| crystal | space group | case | method | remark | result | experiment |
|---|---|---|---|---|---|---|
| In2NiZr6 | P-62m | - | HSE | - | mean density of states in a window of roughly ±0.2 eV centred on E_F 0.891 states/eV per atom; G_H 61.15 GPa; aggregate Young's modulus Y (VRH) 154.9 GPa; elastic stiffness c11 191.4 GPa; elastic stiffness c12 80.75 GPa; elastic stiffness c13 66.23 GPa | - |
| Sr2Au3Ge | R-3m | +1.5% biaxial strain in the (0001) plane | WC | - | mean density of states in a window of roughly ±0.2 eV centred on E_F 0.406 states/eV per atom | - |
| HfSe2SnTe2 | P3m1 | - | vdW-DF3-opt2 | - | mean density of states in a window of roughly ±0.2 eV centred on E_F 0.255 states/eV per atom | - |
| F3OW | Cmcm | +1.6% biaxial strain parallel to (100) | HISS+SOC | - | mean density of states in a window of roughly ±0.2 eV centred on E_F 0.166 states/eV per atom | - |
| NiCuIn4 | I422 | - | r2SCAN+rVV10 | doubtful | mean density of states in a window of roughly ±0.2 eV centred on E_F 0.426 states/eV per atom | - |
| CaIr2Zr2 | I4/mmm | -1.5% biaxial strain parallel to (001) | HSE | - | mean density of states in a window of roughly ±0.2 eV centred on E_F 0.511 states/eV per atom; ΔE vs. the undeformed cell 5.232 meV atom⁻¹; avg. in-plane stress (+ = tension) -2.719 GPa | - |
| Y2Ni2Ga | Immm | -0.75% biaxial strain in the (001) plane | DFT-LDA | - | mean density of states in a window of roughly ±0.2 eV centred on E_F 0.716 states/eV per atom; ΔE vs. the undeformed cell 1.140 meV atom⁻¹; avg. in-plane stress (+ = tension) -1.217 GPa | - |
| NaMnSb | P4/nmm | - | GGA-PBEsol | not the ground state | mean density of states in a window of roughly ±0.2 eV centred on E_F 0.654 states/eV per atom; electron spin polarization in an energy window around E_F -29.68 %; maximum local spin moment 3.872 Bohr magnetons | ordered moment = 4.08 μB (PbFCl type, for Mn, extrapolated to 0 K) |